Within r2SCAN with HSE06 band edges, an Ir3Nb/a-Al2O3 stack (remark: a learned potential made the glass; doubtful) is found to have a hole Schottky barrier of 3.931 eV.